Calculations on an O atom (in C6H20Hf2N3O3; bonded to H and 2 Hf) of the adsorbed product of the step Hf-O-H* + Hf(NMe2)4 → Hf-O-Hf(NMe2)3* + HNMe2 (earlier: HfCl4 binds at O-H and loses Cl as HCl, then H2O replaces the grafted group's Cl with OH, releasing HCl (three times)) on α-cristobalite SiO2(101) with 4.9 Q³ silanols/nm² (coverage 0.61 per nm²) with HSE06 ΔSCF on r2SCAN+rVV10 geometries (remark: its lab check passed, but had no case like this; the product may have lower forms) yield a core-level O 1s binding energy (from the vacuum level of the adsorbate-free surface, calibrated to one measured line) of 537.76 eV and a core-level O 1s binding-energy shift (relative to the substrate's own line) of -0.19 eV.
Calculations on a surface O atom (bonded to 2 Hf, and to Mo of the adsorbate; 0.1 Å above the adsorbate-free surface's top heavy atom) beside intact adsorbed MoO2Cl2 on bare m-HfO2(001) surface (coverage 0.95 per nm²) with HSE06 ΔSCF on r2SCAN+rVV10 geometries (remark: its lab check passed, but had no case like this; the surface is metastable, as it has a lower form; partly dissociated, with a bond stretched by over 18%; at best metastable, as a reacted form is lower; a bond of the surface opens) yield a core-level O 1s binding energy (from the vacuum level of the adsorbate-free surface, calibrated to one measured line) of 535.91 eV and a core-level O 1s binding-energy shift (relative to the substrate's own line) of -0.13 eV.